Calculated properties

We ran transition-state theory on r2SCAN+rVV10 on the reaction S-S + H2O → S-OH + H-S of one molecule with one S-S bond in GeS2 glass (at one typical 2.05 Å bond, attacked S bonded to 1 S and 1 Ge, leaving S bonded to 1 S and 1 Ge at 101° to the bond) (remark: not checked against measurements; a learned potential made the glass; the highest of 2 saddles; no tunnelling or back reaction) and found that its log10(A/s⁻¹) at 25 °C (ZPE term included in A) is 14.1, its decadic logarithm of the rate coefficient in s⁻¹ for a molecule in the site neighbouring the bond at 400 °C is -8.4, its log10 per-bond rate (s⁻¹, equilibrated with 1 bar of gas, 400 °C) is -12.4, its log10(A/s⁻¹) at 400 °C (ZPE term included in A) is 12.9, its decadic logarithm of the rate coefficient in s⁻¹ for a molecule in the site neighbouring the bond at 900 °C is 0.3 and its log10 per-bond rate (s⁻¹, equilibrated with 1 bar of gas, 900 °C) is -4.4.
We ran transition-state theory on r2SCAN+rVV10 on the reaction Si-H + HBr → Si-Br + H2 of one molecule with one Si-H bond in hydrogenated amorphous SiC with 42 atomic percent hydrogen (simulated as Si40C44H60) (at one 1.49 Å Si–H bond selected for a low product energy, attacked Si coordinated by 1 H and 3 C, leaving H by 1 Si) (remark: not checked against measurements; the glass is a bond-switching model; no tunnelling or back reaction) and found that its log10(A/s⁻¹) at 25 °C (ZPE term included in A) is 13.1, its decadic logarithm of the rate coefficient in s⁻¹ for a molecule in the site neighbouring the bond at 400 °C is 9.8, its log10 per-bond rate (s⁻¹, equilibrated with 1 bar of gas, 400 °C) is 0.0, its log10(A/s⁻¹) at 400 °C (ZPE term included in A) is 13.1, its decadic logarithm of the rate coefficient in s⁻¹ for a molecule in the site neighbouring the bond at 900 °C is 11.2 and its log10 per-bond rate (s⁻¹, equilibrated with 1 bar of gas, 900 °C) is 2.5.
When the reaction Si-CH3 + HBr → Si-Br + CH4 of one molecule with one Si-CH3 bond in amorphous carbon-doped silicon oxide (SiCOH) with a methyl/Si molar ratio of one third (represented by Si30C10O55H30) (scissile bond of 1.84 Å chosen to give a low-energy product, attacked Si center bearing 3 O and 1 C, departing C bearing 3 H and 1 Si, angled 111°, 111° and 111° from that bond) is calculated with transition-state theory on r2SCAN+rVV10 (remark: not checked against measurements; the glass is a bond-switching model; no tunnelling or back reaction), the log10(A/s⁻¹) at 900 °C (ZPE term included in A) is 11.6.
We ran transition-state theory on r2SCAN+rVV10 on the reaction P-O + HCl → P-Cl + H-O of one molecule with one P-O bond in BPSG with an atomic ratio B:P:Si = 3:2:14 (modeled as Si28B6P4O75) (at a single typical bond 1.56 Å long, where the attacked phosphorus has 4 P–O bonds and the leaving oxygen has 1 O–P and 1 O–Si bonds 147° apart) (remark: not checked against measurements; the glass is a bond-switching model; rough, as the saddle's unstable mode wasn't resolved; no tunnelling or back reaction) and found that its log10(A/s⁻¹) at 25 °C (ZPE term included in A) is 12.2, its log10(A/s⁻¹) at 400 °C (ZPE term included in A) is 12.5 and its log10(A/s⁻¹) at 900 °C (ZPE term included in A) is 12.6.